First-principles data

Q: What does BEEF-vdW on rescaled rev-vdW-DF2 geometries give for a single C-for-Al substitution 4.2 Å under the mixed Al–Ni termination of NiAl(110) (C relaxes off the site) (remark: the same calculation in rev-vdW-DF2 missed its lab check on pure metals; metastable, as a structure with a displaced host atom lies lower)?
A: The substitutional incorporation energy (C supplied by gaseous CH4 minus 2 H2, displaced Al going to crystalline Al) is 5.48 eV.

Q: What does r2SCAN+rVV10 on rescaled rev-vdW-DF2 geometries give for a single copper solute atom on a substitutional site 2.3 Å below the (111) surface of palladium (remark: the same calculation in rev-vdW-DF2 missed its lab check on pure metals)?
A: The substitutional formation energy E_form (Cu supplied by solid copper, Pd removed to solid palladium) is -0.31 eV and the E_seg (vs. equivalent site 4.5 Å deep, negative when this site is preferred) is -0.04 eV.

Task: estimate the rev-vdW-DF2 result for substitutional Cl at a top-layer Al site of the Al/Ru-terminated RuAl(110) surface (Cl relaxes off the site) (remark: this method missed its lab check on pure metals).
Answer: formation energy of substitutional Cl on the Al site relative to HCl(g) − 1/2 H2(g) and Al(s) 1.38 eV and E_seg (vs. equivalent site 4.2 Å deep, negative when this site is preferred) -3.33 eV

Task: estimate the rev-vdW-DF2 result for Hf replacing one Si atom at a depth of 3.5 Å in Ni-terminated δ-Ni2Si(100) (axes b < a < c) (remark: this method missed its lab check on pure metals; the clean slab may be magnetic; metastable, as a structure with a displaced host atom lies lower).
Answer: substitutional formation energy E_form (Hf supplied by solid hafnium, Si removed to solid silicon) 0.94 eV

Task: estimate the rev-vdW-DF2 result for a substitutional B atom in the top layer of Rh(111) (B relaxes off the site) (remark: this method missed its lab check on pure metals).
Answer: E_subst for B replacing Rh, with μ(B) = E(BH3, gas) − (3/2)E(H2, gas) and μ(Rh) = E(solid Rh) per atom -0.61 eV and E_seg (vs. equivalent site 4.3 Å deep, negative when this site is preferred) -0.84 eV

Q: What does BEEF-vdW on rescaled rev-vdW-DF2 geometries give for substitutional Al at a top-layer Si site of the Si-terminated tetragonal WSi2(112) surface (remark: the same calculation in rev-vdW-DF2 missed its lab check on pure metals)?
A: The substitutional formation energy E_form (Al supplied by solid aluminum, Si removed to solid silicon) is -0.31 eV and the E_seg (vs. equivalent site 4.4 Å deep, negative when this site is preferred) is -0.49 eV.

Q: What does BEEF-vdW on rescaled rev-vdW-DF2 geometries give for Ru substituting for one Mo atom at a depth of 3.1 Å in Si-terminated tetragonal MoSi2(112) (remark: the same calculation in rev-vdW-DF2 missed its lab check on pure metals)?
A: The substitutional formation energy E_form (Ru supplied by solid ruthenium, Mo removed to solid molybdenum) is -0.10 eV and the E_seg (vs. equivalent site 5.0 Å deep, negative when this site is preferred) is -0.14 eV.

Q: What does RPBE on rescaled rev-vdW-DF2 geometries give for Mo substituting for one Si atom at a depth of 3.1 Å in Si-terminated C54 TiSi2(111) (axes a < b < c) (remark: the same calculation in rev-vdW-DF2 missed its lab check on pure metals; the clean surface is partly reconstructed)?
A: The substitutional formation energy E_form (Mo supplied by solid molybdenum, Si removed to solid silicon) is 1.05 eV and the E_seg (vs. equivalent site 4.4 Å deep, negative when this site is preferred) is -0.52 eV.

Q: What does BEEF-vdW on rescaled rev-vdW-DF2 geometries give for Ta in place of one Zr atom 4.6 Å below the Si-terminated ZrSi2(021) surface (axes c < a < b) (remark: the same calculation in rev-vdW-DF2 missed its lab check on pure metals)?
A: The substitutional formation energy E_form (Ta supplied by solid tantalum, Zr removed to solid zirconium) is 1.01 eV.

Q: What does BEEF-vdW on rescaled rev-vdW-DF2 geometries give for O in place of one Ir atom 3.5 Å below the Si-terminated IrSi(011) surface (axes b < a < c, O relaxes off the site) (remark: the same calculation in rev-vdW-DF2 missed its lab check on pure metals)?
A: The E_f(O_Ir) referenced to H2O(g) − H2(g) and solid Ir is 2.10 eV.

Q: What does BEEF-vdW on rescaled rev-vdW-DF2 geometries give for Ti_Al in Al3Ta(110) (Al-terminated, top-plane site) (remark: the same calculation in rev-vdW-DF2 missed its lab check on pure metals)?
A: The substitutional formation energy E_form (Ti supplied by solid titanium, Al removed to solid aluminum) is 1.07 eV and the E_seg (vs. equivalent site 5.3 Å deep, negative when this site is preferred) is 0.45 eV.

Task: estimate the PBEsol on r2SCAN geometries result for substitutional Rh on the Ta site in amorphous TaC (mean over sites) (remark: not checked against measurements; a learned potential made the glass).
Answer: E_f of the substitutional defect relative to bulk Rh and bulk Ta 1.70 eV

Task: estimate the r2SCAN+rVV10 on rescaled rev-vdW-DF2 geometries result for a single manganese solute atom on a substitutional site 4.4 Å below the (111) surface of iridium (remark: the same calculation in rev-vdW-DF2 missed its lab check on pure metals).
Answer: substitutional defect formation energy E_f (μ_Mn from the isolated atom, μ_Ir from the elemental solid) -4.34 eV

Q: What does rev-vdW-DF2 give for a single silicon solute atom on a substitutional site 2.3 Å below the (10-11) surface of ruthenium (remark: this method missed its lab check on pure metals)?
A: The substitutional formation energy E_form (Si supplied by solid silicon, Ru removed to solid ruthenium) is -0.30 eV and the E_seg (vs. equivalent site 4.4 Å deep, negative when this site is preferred) is 0.05 eV.

Q: What does r2SCAN+rVV10 on rescaled rev-vdW-DF2 geometries give for a single nickel solute atom on a substitutional site 1.8 Å below the (100) surface of copper (remark: the same calculation in rev-vdW-DF2 missed its lab check on pure metals)?
A: The substitution energy E_sub (Ni from FM bulk Ni, Cu to bulk Cu) is 0.03 eV and the E_seg (vs. equivalent site 5.4 Å deep, negative when this site is preferred) is -0.01 eV.

Q: What does RPBE on rescaled rev-vdW-DF2 geometries give for N in place of one Nb atom 3.3 Å below the Si-terminated NbSi2(10-12) surface (N relaxes off the site) (remark: the same calculation in rev-vdW-DF2 missed its lab check on pure metals)?
A: The E_subst for N replacing Nb, with μ(N) = E(NH3, gas) − (3/2)E(H2, gas) and μ(Nb) = E(solid Nb) per atom is 4.75 eV and the E_seg (vs. equivalent site 4.1 Å deep, negative when this site is preferred) is -0.67 eV.

Task: estimate the rev-vdW-DF2 result for a single P-for-Al substitution 4.9 Å under the mixed Al–Sc termination of Al3Sc(111) (remark: this method missed its lab check on pure metals).
Answer: E_subst for P replacing Al, with μ(P) = E(PH3, gas) − (3/2)E(H2, gas) and μ(Al) = E(solid Al) per atom -0.39 eV

Q: What does r2SCAN+rVV10 on rescaled rev-vdW-DF2 geometries give for substitutional F at the Si site 2.5 Å below the Ni/Si-terminated NiSi(111) surface (axes b < a < c) (remark: the same calculation in rev-vdW-DF2 missed its lab check on pure metals)?
A: The formation energy of substitutional F on the Si site relative to HF(g) − 1/2 H2(g) and Si(s) is 2.73 eV and the E_seg (vs. equivalent site 4.9 Å deep, negative when this site is preferred) is 0.07 eV.

Task: estimate the r2SCAN+rVV10 on rescaled rev-vdW-DF2 geometries result for one In atom replacing one Al atom 2.3 Å under the Al-terminated (001) face of theta-phase CuAl2 (remark: the same calculation in rev-vdW-DF2 missed its lab check on pure metals).
Answer: E_subst for In replacing Al, with μ(In) = E(InH3, gas) − (3/2)E(H2, gas) and μ(Al) = E(solid Al) per atom -1.28 eV and E_seg (vs. equivalent site 4.7 Å deep, negative when this site is preferred) 0.07 eV

Q: What does r2SCAN+rVV10 on rescaled rev-vdW-DF2 geometries give for Sb in place of one Pt atom 2.3 Å below the Pt(111) surface (remark: the same calculation in rev-vdW-DF2 missed its lab check on pure metals)?
A: The E_subst for Sb replacing Pt, with μ(Sb) = E(SbH3, gas) − (3/2)E(H2, gas) and μ(Pt) = E(solid Pt) per atom is -2.48 eV and the E_seg (vs. equivalent site 4.6 Å deep, negative when this site is preferred) is -0.34 eV.

Q: What does BEEF-vdW on rescaled rev-vdW-DF2 geometries give for Sc_Si in CoSi2(111) (Si-terminated, top-plane site) (remark: the same calculation in rev-vdW-DF2 missed its lab check on pure metals; the thin clean slab is slightly more stable with its upper planes slid)?
A: The substitutional formation energy E_form (Sc supplied by solid scandium, Si removed to solid silicon) is -0.45 eV and the E_seg (vs. equivalent site 6.1 Å deep, negative when this site is preferred) is -0.80 eV.

Q: What does BEEF-vdW on rescaled rev-vdW-DF2 geometries give for a substitutional Cl atom in the top layer of Mo(110) (Cl relaxes off the site) (remark: the same calculation in rev-vdW-DF2 missed its lab check on pure metals)?
A: The formation energy of substitutional Cl on the Mo site relative to HCl(g) − 1/2 H2(g) and Mo(s) is -0.87 eV and the E_seg (vs. equivalent site 4.4 Å deep, negative when this site is preferred) is -4.79 eV.

Q: What does r2SCAN+rVV10 on rescaled rev-vdW-DF2 geometries give for Ag in place of one Al atom 2.7 Å below the Al-terminated γ-TiAl(110) surface (indices of the four-atom cell) (remark: the same calculation in rev-vdW-DF2 missed its lab check on pure metals; the slab may have a lower magnetic state)?
A: The substitutional formation energy E_form (Ag supplied by solid silver, Al removed to solid aluminum) is 1.00 eV and the E_seg (vs. equivalent site 5.5 Å deep, negative when this site is preferred) is -0.09 eV.

Task: estimate the BEEF-vdW on rescaled rev-vdW-DF2 geometries result for Sn in place of one Si atom 3.0 Å below the Co/Si-terminated CoSi(100) surface (remark: the same calculation in rev-vdW-DF2 missed its lab check on pure metals; the clean slab may be magnetic).
Answer: substitutional defect formation energy with chemical potentials from solid α-Sn and solid Si 2.45 eV